* PtZrS$_4$ (C2/m), +1.6% uniaxial strain along [001]: optB88-vdW m$_e$* 0.38 m_e
* ordered Mg$_{0.2}$Zn$_{0.8}$S (R3m), +1% biaxial strain in the (0001) plane: DFT (PBE) m$_e$* 0.19 m_e
* AsSbSeTe2, sheet: DFT (PBE) m$_e$* 0.11 m_e
* Y$_3$CF$_5$ (P$\bar{6}$2m): GLLB-SC m$_e$* 0.63 m_e